Calculated properties

r2SCAN+rVV10//rev-vdW-DF2 run on reaction Ru(dmbd)* → Ru* + dmbd* on Ru(0001), dmbd: 2,3-dimethylbutadiene (remark: this method puts whole depositions too far uphill) finished: reaction energy (each species adsorbed separately) = -0.24 eV